| compound | system | theory | remark | initial-state O 1s binding-energy shift (relative to its element's mean in the defect-free film) [eV] | initial-state O 1s binding-energy shift (relative to the same atom without the defect) [eV] |
|---|---|---|---|---|---|
| low-density non-crystalline InGaZnO$_4$ (mass density 5.24 g/cm³) | O atom (bonded to 3 In and 1 Ga; 2.30 Å from the defect) at interstitial H (charge -1; as H on metal; nearest metals Ga at 1.6 Å, In at 2.7 Å, Ga at 2.7 Å, Ga at 2.9 Å and Zn at 2.9 Å) | r²SCAN | not checked against measurements; a learned potential made the glass; usually not the lowest form at this charge; without the cell's charged background, about 0.2 eV higher per unit of positive charge; with the core hole its sign may differ | 0.19 | -0.11 |